Calculated properties

* tetragonal ScTiO [P4/nmm]: HSE near-Fermi-level density of states (DOS, window half-width ≈ 0.2 eV) 0.522 states/eV per atom, isotropic shear modulus μ (Hill approximation) 84.04 GPa, E_Hill 214.7 GPa, stiffness matrix element C11 267.5 GPa, stiffness matrix element C12 82.11 GPa, stiffness matrix element C13 135.4 GPa